First-principles data

## H interstitial in the interfacial region of amorphous Al2O3 on the (-201) surface of β-Ga2O3, 4.3 Å into the β-Ga2O3 from interface 1, bonded to 1 O at charge +1, bonded to 2 Ga at charge -1
r2SCAN results
remark: one site in one model; shallow levels aren't counted
stable charge across the gap of β-Ga2O3: 1 e